Calculated properties

LAK + a wind-force scattering model gives the exchange of a solute Al atom with a neighboring Ru vacancy in hexagonal ruthenium (Ru) in No. 194 (d = 2.7 Å, Δ(x, y, z) = (1, 1, 0) in fractional coordinates) (remark: the same calculation in r2SCAN missed its lab check; its sign is often wrong in transition metals) an electron-wind coefficient K, the wind's effective charge times the resistivity (negative if pushed along the electron flow) (current along the jump) of 68 μΩ cm. r²SCAN+rVV10 gives the reaction Si-N + H2 → Si-H + H-N of one molecule with one Si-N bond in amorphous phase of Si3N4 (at one 1.66 Å bond selected for low transition-state and product energies, attacked Si coordinated by 4 N, leaving N by 2 Si, Si–N–Si angle 113°) (remark: barely checked against measurements; a learned potential made the glass; probably about 0.2 eV too low, to judge by coupled cluster on molecules; the attacked bond doesn't fully break) a transition-state energy (relative to the free gas and the empty glass) of 1.78 eV and an activation barrier (from the molecule's lowest state beside the bond) of 0.16 eV. PBEsol on r²SCAN+rVV10 geometries predicts that a freestanding (100)-oriented antipolar Pbca Hf0.5Zr0.5O2 thin film with a thickness of 3 cation layers (pristine surface, alternating planes of hafnium and zirconium, indexed using lattice parameters 10.0, 5.2 and 5.1 Å) (remark: not checked against measurements) has an energy of the crystal that it was cut from relative to the bulk monoclinic (P21/c) phase of 40.9 meV per cation. PBE0-D3(BJ) gives the gas-phase reaction Ge(OH)4 → Ge(OH)3 + OH (remark: not checked against measurements) a bond dissociation enthalpy at 298 K of 422.8 kJ/mol and a reaction entropy at 298 K and 1 bar of 171 J/(mol K). transition-state theory on ωB97M-V//r²SCAN+rVV10 predicts that PH3 adsorbed on a-SiO2 (4.1 OH/nm²) (lateral cell area: 1.45 nm²) (remark: not checked against measurements; one patch of a glass that a learned potential made; the slab has a lower form) has a Arrhenius activation energy of molecular desorption (250 °C) of 0.34 eV, a log10 of the rate constant of molecular desorption in s⁻¹ (150 °C) of 10.7, a log10 of the rate constant of molecular desorption in s⁻¹ (250 °C) of 11.5, a log10 of the rate constant of molecular desorption in s⁻¹ (350 °C) of 12.0 and a log10 of the rate constant of molecular desorption in s⁻¹ (450 °C) of 12.3. harmonic transition-state theory on RPBE//rev-vdW-DF2 gives the reaction TiCp(NH)* → Ti(NH)* + (Cp)* on N/Ti-terminated TiN(100) a log10 of the forward rate constant in s⁻¹ (200 °C) of -11.9, a log10 of the forward rate constant in s⁻¹ (300 °C) of -7.5, a log10 of the forward rate constant in s⁻¹ (400 °C) of -4.3 and a log10 of the backward rate constant in s⁻¹ (300 °C, per site at unit coverages) of 10.9. rev-vdW-DF2 predicts that MoCl4(ads) on H-precovered Mo(110) with an H areal density of 10.7 × 10^14 cm⁻² (simulation cell of 1.12 nm² in the surface plane) (remark: this method missed its lab check on clean surfaces; it may split as it lands; an adsorbed state may be short-lived) has a change in adsorption energy from the clean surface (positive if weaker) of 1.30 eV. ωB97X-D3(BJ) predicts that gaseous WCl3Br (name: bromotrichlorotungsten) has a W-Cl distance (center to ligand) of 2.243 Å, a W-Br distance of 2.383 Å, a Br-W-Cl angle of 109 degrees and a Cl-W-Cl angle of 110 degrees. LAK on r²SCAN geometries gives an O atom (bonded to 1 In and 2 Zn; 3.01 Å from the defect) at interstitial H (charge -1; as H on metal; nearest metals Zn at 1.6 Å, In at 2.0 Å, Zn at 3.2 Å, Zn at 3.3 Å and In at 3.7 Å) in amorphous InGaZnO4 with a low mass density of 5.53 g cm⁻³ (remark: such values missed their lab check; a learned potential made the glass; usually not the lowest form at this charge) a quadrupole coupling C_Q of ¹⁷O of 3.30 MHz. PBE0-D3(BJ)/SMD//B3LYP-D4 gives silicon nitride Si-N scission by OH⁻ with N(CH3)4⁺ (aqueous, cluster model SiF3-N(SiH3)2) (with 3 extra water molecules treated explicitly, 1 mol L⁻¹ preassembled etchant, via an associative pathway) (remark: this method missed its lab check) a Gibbs energy of the reactant complex relative to the separated reactants (25 °C) of 23.2 kJ/mol, a Gibbs energy of the intermediate relative to the separated reactants (adduct, 25 °C) of -77.7 kJ/mol, a Gibbs energy of the second transition state relative to the separated reactants (Si-N breaks and 2 H transfers, 25 °C) of -0.8 kJ/mol and a Gibbs energy of the product complex relative to the separated reactants (25 °C) of -98.0 kJ/mol. HSE06 on r²SCAN geometries gives an In atom (bonded to 5 O at 2.05 to 2.15 Å) in amorphous indium gallium zinc oxide with an atomic ratio of In:Ga:Zn = 1:1:4 (quenched structure 1, no defects) (remark: such values missed their lab check, which had only other elements; a learned potential made the glass) a quadrupole coupling C_Q of ¹¹⁵In of 220 MHz. hybrid DFT (HSE06) predicts that substitutional N at the O site in a-InGaZnO with In:Ga:Zn = 1:4:1 (O site originally coordinated by three Ga atoms at 1.81, 1.93 and 1.94 Å) (remark: a learned potential made the glass; not checked against measurements, and a related check on crystals missed; a single hole may be bound too weakly; one site in one model; includes a lasting rearrangement of the glass) has an effective correlation energy U of -0.65 eV. r²SCAN+rVV10 gives MoOCl4 on W(110) precovered with 0.5 ML O in threefold hollow sites, (2×1) cell (undissociated, 0.88 molecules/nm²) (remark: partly dissociated, with a bond stretched by over 18%; at best metastable, as a reacted form is lower in r2SCAN+rVV10; a bond of the surface opens) a shortest bond from adsorbate Mo to surface W of 2.77 Å, a shortest bond from adsorbate Cl to surface W of 2.46 Å, a shortest bond from adsorbate O to surface W of 2.04 Å, a largest change in Mo-O bond length on adsorption of 0.304 Å and a largest change in Mo-Cl bond length on adsorption of 0.300 Å. RPBE//rev-vdW-DF2 predicts that the reaction cyclo[CH2CH2CHCHCH]* → CpH* + H* on Ni/Si-terminated NiSi(010) (axes b < a < c) has an activation barrier from the adsorbed reactant of 0.59 eV. ωB97M-V/SMD//B3LYP-D4 predicts that the first transition state in the aqueous cleavage of the Si-N bond of Si(NH2)2-NH in the ring Si(NH2)2NH(SiH2NH) (a cluster model of silicon nitride) by acid hydrolysis with H3O⁺ (3 further explicit waters, etchant at 1 mol/L, associative path; at this point: Si-O forms) has a Si-N Wiberg bond order (bond to the leaving group) of 0.75, an intrinsic atomic orbital charge on the central Si of 1.74 e, an intrinsic atomic orbital charge on the leaving N of -1.17 e and a Si-O Wiberg bond order (forming bond) of 0.14. ωB97M-V//ωB97X-D3(BJ) predicts that dissociative electron capture by gaseous CF2Br to give CF2 + Br⁻ (remark: not checked against measurements) has a thermochemical threshold energy at 0 K of -1.96 eV. HSE06 on r²SCAN geometries predicts that a Ga atom (bonded to 4 O at 1.80 to 1.93 Å) in amorphous Ga2O3 (defect-free, quenched sample 2) (remark: such values missed their lab check; a learned potential made the glass) has a quadrupole coupling C_Q of ⁷¹Ga of 20.2 MHz. scalar-relativistic r²SCAN gives a neutral Si atom interacting with a neutral Ar atom in vacuum (lowest electronic state found, relative to the separated-atom limit) (remark: not checked against measurements) an interaction energy (1 Å apart) of 79.68 eV, an interaction energy (1.1 Å apart) of 53.17 eV, an interaction energy (1.2 Å apart) of 34.99 eV, an interaction energy (1.3 Å apart) of 22.94 eV, an interaction energy (1.4 Å apart) of 15.07 eV and an interaction energy (1.5 Å apart) of 9.942 eV. RPBE//rev-vdW-DF2 gives CO adspecies on the Si-terminated (011) surface of IrSi (cell axes b < a < c) (remark: the same calculation in rev-vdW-DF2 missed its lab check on binding energies) a harmonic free energy of adsorption at 10 Pa (200 °C) of 0.12 eV, a harmonic free energy of adsorption at 10 Pa (300 °C) of 0.36 eV and a harmonic free energy of adsorption at 10 Pa (400 °C) of 0.60 eV. PBEsol + harmonic transition-state theory on rescaled r²SCAN geometries and vibrations gives H interstitial migration in hexagonal osmium (Os) in No. 194 (without tunneling correction, fastest diffusion direction [001]) (remark: the same calculation in r2SCAN missed its lab check on activation energies) a log10 of the diffusivity in m²/s (100 °C) of -14.3, a log10 of the diffusivity in m²/s (400 °C) of -10.7, a log10 of the diffusivity in m²/s (800 °C) of -9.1, an activation energy of diffusion (Arrhenius slope at 400 °C) of 0.58 eV and a log10 of the diffusion prefactor D0 in m²/s (400 °C) of -6.3. transition-state theory on HSE06-D3(BJ)//r²SCAN+rVV10 gives the reaction Mo(CO)6 → Mo(CO)5* + CO on a-TiO2 (4.1 OH/nm²) (supercell area 1.46 nm², p_gas = 10 Pa) (remark: not checked against measurements; one patch of a glass that a learned potential made) a log10 of the rate constant of desorption of the gaseous product in s⁻¹ (250 °C) of 13.0. transition-state theory on optB88-vdW//r²SCAN+rVV10 gives FC6H4NH2 adsorbed on amorphous HfO2 with 6.7 OH per nm² (1.19 nm² cell, gas at 10 Pa) (remark: not checked against measurements; one patch of a glass that a learned potential made) a log10 of the equilibrium fractional coverage by the intact molecule, ignoring reactions (250 °C) of -1.5. CCSD(T)//ωB97X-D3(BJ) gives the Br⁻ + BiBr⁺ ion-pair channel of gas-phase BiBr2 under electron impact (remark: not checked against measurements) a thermochemical threshold energy at 0 K of 6.92 eV. r²SCAN+rVV10 + harmonic transition-state theory on rescaled rev-vdW-DF2 geometries and vibrations predicts that N diffusion in Ir toward the stepped (211) surface (nitrogen at 1.4 atoms/nm², resurfacing from the most favorable site at most 2.15 Å deep to the most favorable surface site) has a log10 of the rate constant in s⁻¹ (200 °C) of 11.4, a log10 of the rate constant in s⁻¹ (300 °C) of 11.7 and a log10 of the rate constant in s⁻¹ (400 °C) of 11.9. r²SCAN on HSE06 geometries gives Al on Si's site next to a vacancy of C in 4H-SiC in P63mc (4H polytype, charge -2, spin 1/2, on the hexagonal site of Si and the quasi-cubic site of C, about Cs symmetry, nucleus: C with 4 Si at 1.87 to 1.94 Å, 1.94 Å from the atom with the most spin, mean of 2 alike) a net spin on the atom (in its Voronoi cell) of 0.075 electrons. ωB97M-V//PBE0-D3(BJ) gives the gas-phase reaction Hf(MeCp)Et3 → Hf(MeCp)HEt2 + C2H4 (remark: not checked against measurements) a reaction enthalpy at 298 K of 116.8 kJ/mol, a Gibbs energy of reaction at 298 K and 1 bar of 74 kJ/mol, a Gibbs energy of reaction at 500 K and 1 bar of 42 kJ/mol and a Gibbs energy of reaction at 700 K and 1 bar of 9 kJ/mol. binary-encounter-Bethe (BEB) theory on Hartree-Fock orbitals with an ωB97M-V threshold gives gaseous AlMe2(SiCl3) (name: dimethyl(trichlorosilyl)aluminium) (remark: not checked against measurements) a total electron-impact ionization cross section at 70 eV of 20.6 Å², a total electron-impact ionization cross section at 100 eV of 19.7 Å², a total electron-impact ionization cross section at 200 eV of 15.1 Å², a total electron-impact ionization cross section at 500 eV of 8.59 Å² and a total electron-impact ionization cross section at 1000 eV of 5.14 Å². hybrid DFT (HSE06) predicts that polar orthorhombic ZrO2 (space group Pca2_1) with 3.12% of the cations replaced by Sc and 3.12% by Ta (fully relaxed, single Zr30ScTaO64 SQS) (remark: not checked against measurements) has a mean optical permittivity of 4.69. scalar-relativistic r²SCAN gives a neutral He atom interacting with a neutral Si atom in vacuum (lowest-energy spin-unrestricted solution found) an expectation value of S² (1.2 Å apart) of 2.03, an expectation value of S² (1.3 Å apart) of 2.03, an expectation value of S² (1.4 Å apart) of 2.03, an expectation value of S² (1.5 Å apart) of 2.03, an expectation value of S² (1.6 Å apart) of 2.03 and an expectation value of S² (1.8 Å apart) of 2.02. HSE06-D3(BJ) on r²SCAN+rVV10 geometries predicts that a 5-layer stack of BN in Ab Bc Ab Ba Ab stacking (sites lettered from the bottom, anions in capitals) (remark: not checked against measurements) has an electrostatic potential step (vacuum above minus below) of -5.2 mV and an out-of-plane 2D polarization (positive upward) of -0.046 pC/m. DFT (r2SCAN) gives an ordered alloy with beryllium at a site fraction x = 1/8 on the gallium sublattice of gallium arsenide (GaAs) in No. 216 (F-43m Ga7BeAs8 simulation cell, zero net charge) a mean lattice constant a (of the host's cell) of 5.604 Å and a volume change per Be atom (from the pure host) of -12.6 Å³. r²SCAN+rVV10//rev-vdW-DF2 predicts that the reaction AlClI* → AlI* + Cl* on Al-terminated Al3Ti(110) (remark: this method puts whole depositions too far uphill) has a reaction energy (each species adsorbed separately) of 0.40 eV.